DFT results

formula; space group; theory; theoretical band gap Eg [eV]
CsRbH₂Se₂; Pm, #6; DFT (r2SCAN); 3.13